According to OFR2, MgZn₅S₃Se₃ [#156] (-1.2% (0001) biaxial strain) has an elastic strain energy of 3.002 meV atom⁻¹ and a mean in-plane stress (negative in compression) of -1.677 GPa. At the WC level, B₂NP [#115] (-1% (001) biaxial strain) shows an elastic strain energy of 2.749 meV atom⁻¹ and a mean in-plane stress (negative in compression) of -5.178 GPa. At the PET-OMAD-S+D3(BJ) (machine-learned potential) level, 3R-WSe2 [R3m] (+1% biaxial strain in the (0001) plane, other dimensions held) shows an elastic strain energy of 3.079 meV atom⁻¹ and a mean in-plane stress (negative in compression) of 2.599 GPa. According to LAK, CuAlSnSe₄ [#82] (+2% (001) biaxial strain) has an elastic strain energy of 3.201 meV atom⁻¹ and a mean in-plane stress (negative in compression) of 0.950 GPa. At the GGA-PBEsol level, MgZn₄SSe₄ [#119] (under uniaxial strain of +1% in the [001] direction) shows an elastic strain energy of 0.329 meV atom⁻¹ and a uniaxial stress (+ tensile, − compressive) of 0.477 GPa. According to PET-OMAD-S+D3(BJ) (machine-learned potential), Cd₅Se₃Te₂ [#44] ((010) biaxial strain, ε_∥ = +1.6%, ε_⊥ = 0) has an elastic strain energy of 5.123 meV atom⁻¹ and a mean in-plane stress (negative in compression) of 1.684 GPa. At the r²SCAN level, InAl2N3 [I-4m2] (-1.5% uniaxial strain along [110]) shows an elastic strain energy of 1.361 meV atom⁻¹ and a uniaxial stress (+ tensile, − compressive) of -2.300 GPa. At the GGA-PBEsol level, ScZnAlO₄ [#160] (under uniaxial strain of -1.2% in the [0001] direction) shows an elastic strain energy of 1.175 meV atom⁻¹ and a uniaxial stress (+ tensile, − compressive) of -2.672 GPa.